DFT-LDA run on monoclinic Co1 Ge1 Ni1 Si1 (P21/m), (001) in-plane biaxial strain of -4.5%, no out-of-plane cell relaxation finished: near-Fermi-level density of states (DOS, window half-width ≈ 0.2 eV) = 0.341 states/eV per atom